First-principles data

- La2MgPt3Si4 [P-4m2]: r2SCAN abs. cross section per particle volume (small sphere in water, 400–700 nm) 17 μm²/μm³, abs. cross section per particle volume (small sphere in water, 700–1350 nm) 8.8 μm²/μm³
- SrPtAuGa$_2$ [No. 129]: r2SCAN strontium electric field gradient (V$_{zz}$) 1.90 ×10²¹ V/m², quadrupole asymmetry parameter for strontium 0.00, unsigned quadrupole coupling constant (QCC) of Sr 14.0 MHz, highest pure quadrupole resonance frequency of strontium 2.34 MHz
- RbCuCl$_3$ (rubidium copper trichloride) [No. 60]: r2SCAN+U+rVV10 largest sphere-integrated spin magnetic moment 0.59 μ_B, altermagnetic stabilisation energy, min E$_{other}$ − min E$_{AM}$ -0.3 meV per magnetic atom
- Cu$_4$Ag$_3$ [No. 139]: r2SCAN average QTAIM atomic volume of Cu 11.8 Å^3, average QTAIM atomic volume of Ag 16.8 Å^3
- NbRuRhGe [No. 119], 99Ru Mössbauer effect: r2SCAN ruthenium isomer shift referenced to metallic ruthenium -0.40 mm/s, Ru quadrupole coupling constant -0.08 mm/s, ruthenium electric field gradient (V$_{zz}$) -1.01 ×10²¹ V/m², quadrupole asymmetry parameter for ruthenium 0.00
- TaMo3Se2S6 [Pmm2]: r2SCAN+rVV10 single-crystal elastic constant C44 12.6 GPa, single-crystal elastic constant C55 78.4 GPa, single-crystal elastic constant C66 13.2 GPa
- Ti$_5$Nb$_2$Mo$_2$ [No. 12]: r2SCAN average QTAIM atomic volume of Ti 12.7 Å^3, average QTAIM atomic volume of Nb 20.4 Å^3, average QTAIM atomic volume of Mo 23.7 Å^3
- LaNiCu [C2/m]: r2SCAN lightness in the CIE L*a*b* color space 79, CIELAB red-green coordinate a* 0.00, colour coordinate b* 2, colour coordinate C* (CIELAB) 2
- TlCaHfF7 [Cmcm]: r2SCAN effective hole mass parallel to b 3.7 m₀, hole mass along the a-axis 11 m₀, c-axis hole effective mass 11 m₀
- Y$_2$IrAuC [No. 123], 193Ir Mössbauer effect: r2SCAN iridium isomer shift referenced to metallic iridium 1.37 mm/s
- Pr$_2$Bi [No. 139]: r2SCAN+rVV10 (remark: 4f moments left out) d ln μ/d ln V of the magnetic moment μ 1.75, bulk modulus under hydrostatic loading 56.2 GPa
- AgCuSbO$_4$ [No. 74]: r2SCAN magnitude of the spin contribution to the copper magnetic moment in the presence of SOC 0.64 μ_B, net spin magnetisation including spin-orbit coupling 1.00 μB per formula unit
- AuSn$_2$P [No. 166]: HSE06 calculated energy gap including spin-orbit interaction 0.00 eV
- Cs$_3$Sb$_2$Br$_9$ (cesium antimony bromide) [No. 164]: r2SCAN+rVV10 Sb–Br nearest-neighbor distance 2.67 Å, Cs–Br nearest-neighbor distance 3.90 Å
- Ti2V3Ru [R-3m]: r2SCAN energy width ΔE of the hyperbolic window 0.00 eV, average interband dielectric loss factor ε″ over the 800–2500 nm band 54
- SrCa2(PO4)2 [R-3m]: r2SCAN energy offset between the first and second valence bands 0.00 eV
- BaZn$_2$As$_2$ [No. 70]: r2SCAN+rVV10 hole mass along the a-axis 0.31 m₀, effective hole mass parallel to b 0.39 m₀, c-axis hole effective mass 1.8 m₀
- NiPdF2 [R-3m]: r2SCAN+U+rVV10 mean atomic volume 14.0 Å³ per atom
- Ba2Bi2O2S3 [C2/m]: r2SCAN shifted to the HSE06 gap with spin–orbit coupling long-wavelength index of refraction 2.77, high-frequency dielectric constant 7.67, index of refraction n for 589 nm light 3.34, Δn (long-wavelength limit) 0.786, birefringence at a wavelength of 589 nm 1.477, optical absorption edge at 1 μm⁻¹ (direct transitions only) 1.88 eV
- Be2(BO3)F [R-3c]: r2SCAN bandgap (r2SCAN, SOC not included) 6.87 eV
- CuAgZn [No. 129]: r2SCAN interband ε$_2$ at 3 eV 5.1, interband ε$_2$ at 5 eV 4.6
- Na2GaPuBr6 [R3]: r2SCAN+rVV10 shifted to the HSE06 gap optical absorption edge at 1 μm⁻¹ (direct transitions only) 3.07 eV, calculated offset of the absorption onset above the band gap 0.23 eV, optical absorption edge at 10 μm⁻¹ (direct transitions only) 5.17 eV, coefficient of direct absorption for 589 nm light 0.00 per μm, limiting efficiency of a 0.5-micrometre-thick solar cell based on the direct absorption spectrum 2.8 %
- V4Cr3 [R-3m]: r2SCAN magnetization M 0.00 μB per atom
- Au$_{12}$Zn$_3$Al [No. 123]: r2SCAN interband ε$_2$ at 0.5 eV 53, interband ε$_2$ at 0.75 eV 26, interband ε$_2$ at 1 eV 13, interband ε$_2$ at 1.25 eV 7.2, interband ε$_2$ at 1.5 eV 4.7, interband ε$_2$ at 2 eV 6.6